rev-vdW-DF2 run on surface-bound CHCHCHCHCH on silicon-terminated NiSi2(111) finished: minimum bond length from adsorbed-species carbon to surface silicon = 1.87 Å, d_max(C-C) within the adsorbate = 1.52 Å
r2SCAN+rVV10 run on a 5-layer stack of WSe2 in AbA CaC AcA BaB AbA stacking, sites lettered from the bottom, anions in capitals finished: lattice parameter fixed to that of the isolated monolayer = 3.303 Å
transition-state theory on r2SCAN+rVV10 with RPBE's prefactor run on isolated Ru adatom on Co(0001) whose top layer contains Mg at a fraction of 1/4 (remark: not checked against measurements; the added element's arrangement is assumed) finished: hopping rate per path in the easiest direction at 25 °C = 8.9e-10 s⁻¹, hopping rate per path in the easiest direction at 100 °C = 1.9e-05 s⁻¹, hopping rate per path in the easiest direction at 250 °C = 1.7 s⁻¹, hopping rate per path in the easiest direction at 400 °C = 950 s⁻¹
ωB97M-V//ωB97X-D3(BJ) run on gaseous ReO3(OMe), name: methoxotrioxorhenium finished: energy of the relaxed cation relative to the cation at the neutral geometry = -0.51 eV, ΔE_relax (anion, neutral geometry → anion geometry) = -0.64 eV
HSE06 hybrid DFT run on wurtzite-type Al0.75Sc0.25N with charge-balanced vacancy concentrations of 4.17% on the cation sublattice and 4.17% on the N sublattice, zero stress, one Al34Sc12N46 special quasirandom structure (SQS) finished: lattice parameter a = 3.248 Å, lattice constant c = 4.940 Å
ωB97M-V with measured sublimation enthalpies run on the reaction MoCl4(g) + 2 H2(g) → Mo(s) + 4 HCl(g) (remark: this method missed its lab check) finished: enthalpy of reaction at 298 K = -0.59 eV
harmonic transition-state theory on rev-vdW-DF2 run on N2H4 + Cl → NH2NH + HCl reaction with all species adsorbed on W(110) (remark: this method missed its lab check on barriers) finished: lg(kf/s⁻¹) at 200 °C, site-normalised, unit coverages = -1.5, lg(kf/s⁻¹) at 300 °C, site-normalised, unit coverages = 1.1, lg(kf/s⁻¹) at 400 °C, site-normalised, unit coverages = 2.9, log10 of the reverse rate coefficient in s⁻¹ per surface site at 300 °C, for unit coverages of the reacting species = 8.0
r2SCAN+rVV10 run on hexagonal 4H-AgNbO3, stress σ = 0 (remark: not checked against measurements; the 4H hexagonal cell's phonons weren't tested) finished: total energy with respect to the perovskite phase = 509.7 meV per formula unit
ωB97M-V/SMD//B3LYP-D4 run on NH2O⁻-induced Si–Si cleavage of Si(SiH3)(OH)2-SiH3 in water (cluster model for Si), 3 additional explicit water molecules, 1 M etchant, associative mechanism (remark: this method missed its lab check) finished: gas-phase electronic energy component of the Gibbs free energy of activation at 25 °C = 40.3 kJ/mol, implicit solvation term in ΔG‡ (25 °C) = -10.7 kJ/mol, zero-point energy contribution to the Gibbs free energy of activation at 25 °C = -2.8 kJ/mol, thermal enthalpy component of the free energy barrier at 25 °C = -2.7 kJ/mol, −TΔS‡ at 25 °C = 8.1 kJ/mol
ωB97X-D3(BJ) run on homogeneous gas reaction in which Co(CH2CHCH2)(CO)3 and SiH2Cl2 swap ligands to yield CoCl(CO)3 and SiH2ClCH2CHCH2 finished: ΔS of reaction at 1 bar and 298 K = 59.9 J/(mol K), change in zero-point energy on reaction = -10.7 kJ/mol
LDA on r2SCAN+rVV10 geometries run on Sc in place of Al paired with Sc in place of Al at the 180° domain wall on (10-10) in wurtzite AlN, the zigzag inversion boundary IDB*, charge 0, defect at (0.333, 0.667, 0) and (0.333, -0.333, 0) of the non-polar parent's cell, one defect per 93 Å² of wall (remark: not checked against measurements) finished: defect–wall interaction energy, with attraction counted as positive = 0.134 eV, magnitude of ΔE between the domains on either side of the wall = 0.000 eV
r2SCAN+rVV10 run on tetragonal (P42/nmc) phase of ZrO2 doped with Nd on 6.25% of cation sites, with 1.56% of the O sites vacant for charge compensation, film constrained in plane to the (111) net of the polar phase, biaxially strained by 0%, own lowest-energy orientation, alloy modeled by one Zr30Nd2O63 SQS (remark: the tetragonal cell is distorted, and is tetragonal only on average) finished: mean qB(Nd) = 2.22 e, mean qB(Zr) = 2.69 e, mean qB(O) = -1.35 e